BEEF-vdW on rev-vdW-DF2 geometries predicts that an ordered monolayer of the phosphonic acid C18H39O3P (R-PO(OH)2 → RPO3* + H2, R = octadecyl) on adsorbate-free Al(111) surface (4.15 molecules per nm², 2 per cell) (remark: not checked against measurements; a thicker slab binds a little more weakly) has a reaction energy per molecule (from the uncoated surface and the gas, negative if favourable) of -4.19 eV.
ωB97M-V/SMD//B3LYP-D4 with no outer waters predicts that aqueous [Ti(C2H3O2)(H2O)5]²⁺ (pentagonal bipyramidal, doublet, ligand bound by 2 carboxyl O; ligand, in any protonation state: acetate) has an intrinsic atomic orbital charge on Ti of 1.46 e, an intrinsic atomic orbital charge on the acetate ligand of -0.50 e, a mean intrinsic atomic orbital charge per water ligand of 0.21 e, an intrinsic atomic orbital charge on the most positive H of 0.447 e and a spin population on Ti of 0.99.
RPBE ΔSCF on r2SCAN+rVV10 geometries predicts that an O atom (bonded to C and Ti, and to Ir of the surface; one of 3 alike) of intact adsorbed Ti(OMe)4 on Ir(111) slab with a p(2×2) array of O adatoms in threefold fcc positions (¼ monolayer) (coverage 0.98 per nm²) (remark: not checked against measurements; a bond of the surface opens) has a core-level O 1s binding-energy shift (relative to O bonded to C and Ti in gaseous Ti(OMe)4, after adding the adsorbate-free surface's work function) of -0.47 eV.
rev-vdW-DF2//r2SCAN+rVV10 predicts that SiHMe3 adsorbed on hydroxylated bixbyite Y2O3(111), with 3.1 bridging OH per nm² (coverage 0.52 per nm², intact) (remark: not checked against measurements; at best metastable, as a reacted form is lower in r2SCAN+rVV10) has an adsorption energy (negative if bound) of -0.53 eV.
optB88-vdW//rev-vdW-DF2 predicts that the reaction MoF6(g) + 21/2 SiH2I2(g) → MoSi2(s) + 3/2 SiF4(g) + 7 SiHI3(g) + 7 H2(g) (remark: this method missed its lab check, putting depositions too far uphill) has an electronic reaction energy of -7.65 eV, a reaction free energy with each gas at 1 bar (200 °C) of -9.30 eV, a reaction free energy with each gas at 1 bar (300 °C) of -9.60 eV and a reaction free energy with each gas at 1 bar (400 °C) of -9.92 eV.
RPBE//r2SCAN+rVV10 gives restructured C54 TiSi$_{2}$(001) with 0.6 Br nm⁻² adsorbed on the initially bare surface (1.57 nm² cell) (remark: a rebuilt layer, which a real surface needn't reach) a work function of 4.39 eV and a change in work function from the unmodified surface of 0.09 eV.
DFT (r2SCAN) gives the v$_{Ga}$–P$_{N}$ complex in wurtzite GaN (charge -3) a Bader charge of N (mean over 2 atoms 2.5 Å from the defect's centre) of -1.59 e, a Bader charge of N (one atom 2.6 Å from the defect's centre) of -1.60 e, a Bader charge of Ga (mean over 3 atoms 2.7 Å from the defect's centre) of 1.33 e, a Bader charge of Ga (one atom 3.0 Å from the defect's centre) of 1.62 e, a Bader charge of Ga (mean over 4 atoms 3.2 Å from the defect's centre) of 1.61 e and a Bader charge of Ga (one atom 3.5 Å from the defect's centre) of 1.62 e.
G0W0@ωB97X-D3(BJ)//ωB97X-D3(BJ) gives gaseous Ge(SH)2 (name: bis(sulfanyl)germanium) a binding energy of occupied level 7 (counted from the highest, with levels of like energy grouped) of 16.5 eV.